{"compound": "stibnite antimony trisulfide", "space_group": "Pnma, No. 62", "system": "Sc_Sb center, Wyckoff 4c, CN = 5 (S), d_avg = 2.70 Å", "method": "HSE06", "remark": "less sure for a partly filled d or f shell", "charge-state transition level (2+/0) referenced to the VBM [eV]": 0.48, "charge-state transition level (2+/0) under the CBM [eV]": 1.35, "charge-state transition level (0/2-) referenced to the VBM [eV]": 1.47, "charge-state transition level (0/2-) under the CBM [eV]": 0.36}
{"compound": "ferroelectric lithium tantalate", "system": "In_Ta center", "method": "DD-RSH-CAM", "charge-state transition level (3+/2+) referenced to the VBM [eV]": 1.92, "charge-state transition level (3+/2+) under the CBM [eV]": 4.62, "charge-state transition level (2+/-) referenced to the VBM [eV]": 2.13, "charge-state transition level (2+/-) under the CBM [eV]": 4.41}
{"compound": "monoclinic HfO2", "space_group": "P21/c", "system": "N on O's site next to a vacancy of O, on the O site with 4 Hf neighbours at a mean 2.20 Å and the O site with 4 Hf neighbours at a mean 2.20 Å, net spin 1 μB at charge 0 and 0 μB at charge -1, in a metastable form at charge 0", "method": "HSE06", "acceptor ionization energy (0/-) [eV]": 3.98, "charge-state transition level (0/-) under the CBM [eV]": 1.74}
{"compound": "monoclinic Al₇BN₈", "space_group": "Cm, No. 8", "system": "Ir_Al center, alloy with ordered site occupancy, 4b crystallographic site with 4 adjacent nitrogen atoms, 1.90 Å away on average", "method": "r2SCAN with HSE06 band edges", "remark": "spin-orbit coupling matters here, and is left out; less sure for a partly filled d or f shell; the host's gap may be too narrow", "charge-state transition level (-/2-) referenced to the VBM [eV]": 3.47, "charge-state transition level (-/2-) under the CBM [eV]": 1.61, "charge-state transition level (2-/3-) referenced to the VBM [eV]": 4.13, "charge-state transition level (2-/3-) under the CBM [eV]": 0.95}
{"compound": "cubic ordered In₀.₂₅Al₀.₇₅P", "space_group": "P-43m, No. 215", "system": "Ce_Al center, alloy with ordered site occupancies", "method": "r2SCAN with HSE06 band edges", "remark": "less sure for a partly filled d or f shell; the host's gap may be too narrow; not checked against measurements", "charge-state transition level (+/0) referenced to the VBM [eV]": 0.57, "donor ionization energy (+/0) [eV]": 1.83}
{"compound": "Mo atom dissolved interstitially in amorphous GeSe", "system": "averaged over the lowest-energy site in each cell", "method": "DD-PBE0 on r2SCAN geometries", "remark": "not checked against measurements; a learned potential made the glass; charge or spin leaves the guest in some cells; an electronic state is unsure; inside a band", "charge-state transition level (5+/4+) referenced to the VBM [eV]": -0.09}
{"compound": "wurtzite beryllium oxide", "system": "B_Be–Li_Be complex, lowest-energy configuration for each charge state", "method": "DD-r2SCAN", "remark": "the pair may not be bound; its two charges lie on unlike sites or axes; not checked against measurements", "charge-state transition level (0/2-) referenced to the VBM [eV]": 9.37, "d(ET − EV)/dp, 0/-2 level [meV/GPa]": 29, "pressure coefficient of the (0/-2) transition level relative to the conduction band, as depth below the CBM [meV/GPa]": 21}
{"compound": "cubic ordered Ga₀.₈₇₅Al₀.₁₂₅As", "space_group": "F-43m, No. 216", "system": "Sr_Al center, alloy with ordered site occupancies", "method": "DD-RSH-CAM", "remark": "spin-orbit coupling matters here, and is left out; may be too deep; this method missed its lab check", "acceptor ionization energy (0/-) [eV]": 0.49, "charge-state transition level (0/-) under the CBM [eV]": 1.22}
{"compound": "Pt_S in free-standing monolayer 1T-SnS₂", "method": "HSE06", "remark": "one charge is never the lowest in HSE06 (negative U); such values missed their lab check", "charge-state transition level (2+/+) referenced to the VBM [eV]": 1.04, "charge-state transition level (2+/+) under the CBM [eV]": 1.49, "vacuum-referenced (+2/+1) charge transition level [eV]": -6.41, "charge-state transition level (+/0) referenced to the VBM [eV]": 0.45, "donor ionization energy (+/0) [eV]": 2.07, "vacuum-referenced (+1/0) charge transition level [eV]": -6.99}
{"compound": "cubic ordered AlSb₀.₁₂₅As₀.₈₇₅", "space_group": "F-43m, No. 216", "system": "P_Al center, ordered alloy, 16e site, 3 As + 1 Sb neighbours at a mean 2.49 Å", "method": "DD-RSH-CAM", "charge-state transition level (2+/+) referenced to the VBM [eV]": 0.75, "charge-state transition level (2+/+) under the CBM [eV]": 1.03, "charge-state transition level (+/0) referenced to the VBM [eV]": 1.11, "donor ionization energy (+/0) [eV]": 0.67}
{"compound": "sapphire (alumina)", "system": "As_Al center, net spin moment: 0 μB for charge -2, 1 μB for charge -3", "method": "HSE06", "remark": "one charge is never the lowest (negative U)", "charge-state transition level (2-/3-) referenced to the VBM [eV]": 7.70, "charge-state transition level (2-/3-) under the CBM [eV]": 0.42}
{"compound": "ordered Hf₀.₅Zr₀.₅O₂", "space_group": "Cmmm, No. 65", "system": "Pd_Hf center", "method": "DD-RSH-CAM", "remark": "less sure for a partly filled d or f shell", "charge-state transition level (2-/3-) referenced to the VBM [eV]": 4.82, "charge-state transition level (2-/3-) under the CBM [eV]": 1.70, "charge-state transition level (3-/4-) referenced to the VBM [eV]": 5.77, "charge-state transition level (3-/4-) under the CBM [eV]": 0.75}